First-principles data

Within PBEsol on r²SCAN geometries, molybdenum diffusion by exchange with a vacancy in hexagonal Ti₅Si₃ (space group P6₃/mcm) (substituting for Ti, as a complex with a vacant Ti site) (remark: not checked against measurements) is found to have a solute-vacancy binding energy (positive if they attract) of 0.04 eV.